According to r2SCAN + spin-orbit coupling, WFeNiIr (I-4m2, no. 119) has a W orbital moment for magnetization along the c axis of 0.041 μ_B, a Ni orbital moment for magnetization along the c axis of -0.015 μ_B and a tungsten orbital moment m_orb for S ∥ a of 0.006 μ_B.
At the r2SCAN + spin-orbit coupling level, Co2Rh3 (C2/m, no. 12) shows a Co orbital magnetic moment (spin quantization axis along [0.42 0 1]) of 0.094 μ_B.
At the r2SCAN + spin-orbit coupling level, diiron boride (Fddd, no. 70) shows a μ_orb of B (spins ∥ b) of -0.003 μ_B and a boron orbital moment m_orb for S ∥ a of -0.002 μ_B.
According to r2SCAN + spin-orbit coupling, CsLiMnSe2 (I-4m2) has a Mn orbital moment for magnetization along the c axis of 0.019 μ_B and a Mn orbital moment for magnetization along [1 −1 0] of 0.015 μ_B.
According to r2SCAN + spin-orbit coupling, Cs2NaFeF6 (Fm-3m, no. 225) has a Fe orbital moment for magnetization along the c axis of 0.013 μ_B and an iron orbital moment m_orb for S ∥ a of 0.013 μ_B.
According to r2SCAN + spin-orbit coupling, Y2CoSe (Cmcm, no. 63) has a cobalt orbital moment m_orb for S ∥ a of 0.066 μ_B.
At the r2SCAN + spin-orbit coupling level, La2CoN (Immm, no. 71) shows a La orbital magnetic moment (spin quantization axis along [0 1 0.01]) of -0.003 μ_B, a N orbital magnetic moment (spin quantization axis along [0 1 0.01]) of 0.002 μ_B, a lanthanum orbital moment m_orb for S ∥ a of -0.002 μ_B, a cobalt orbital moment m_orb for S ∥ a of 0.071 μ_B and a nitrogen orbital moment m_orb for S ∥ a of -0.002 μ_B.
According to r2SCAN + spin-orbit coupling, NiRh9Pt2 (P4/mmm, no. 123) has a Ni orbital moment for magnetization along the c axis of 0.050 μ_B, a Pt orbital moment for magnetization along the c axis of -0.002 μ_B, a Ni orbital moment for magnetization along [110] of 0.051 μ_B and a Pt orbital moment for magnetization along [110] of -0.009 μ_B.
At the r2SCAN + spin-orbit coupling level, Mn2GaAl (Pmmm, no. 47) shows a manganese orbital moment m_orb for S ∥ a of 0.011 μ_B and a Mn orbital moment for magnetization along the c axis of 0.011 μ_B.
According to r2SCAN + spin-orbit coupling, Ca2MnIr4P3 (P-4m2, no. 115) has a manganese orbital moment m_orb for S ∥ a of 0.028 μ_B.
At the r2SCAN + spin-orbit coupling level, MgFeIn4 (Pmma, no. 51) shows an iron orbital moment m_orb for S ∥ a of 0.067 μ_B.
According to r2SCAN + spin-orbit coupling, TiMnB (P-62m, no. 189) has a Mn orbital moment for magnetization along the c axis of 0.006 μ_B and a manganese orbital moment m_orb for S ∥ a of 0.007 μ_B.
According to r2SCAN + spin-orbit coupling, FeV3S6 (R-3, no. 148) has a S orbital moment for magnetization along the c axis of 0.003 μ_B, an iron orbital moment m_orb for S ∥ a of 0.060 μ_B and a sulfur orbital moment m_orb for S ∥ a of 0.002 μ_B.
According to r2SCAN + spin-orbit coupling, MgCrP2O7 (P-1) has a Cr orbital magnetic moment (spin quantization axis along [0.03 1 0.09]) of -0.011 μ_B.
According to r2SCAN + spin-orbit coupling, Y3Mn2N6 (I4/mmm, no. 139) has a Mn orbital moment for magnetization along the c axis of -0.011 μ_B and a manganese orbital moment m_orb for S ∥ a of -0.009 μ_B.
At the r2SCAN + spin-orbit coupling level, Rh2Pt9Au (P4/mmm, no. 123) shows a Rh orbital moment for magnetization along the c axis of 0.033 μ_B, an Au orbital moment for magnetization along the c axis of 0.006 μ_B, a rhodium orbital moment m_orb for S ∥ a of 0.043 μ_B and a gold orbital moment m_orb for S ∥ a of 0.006 μ_B.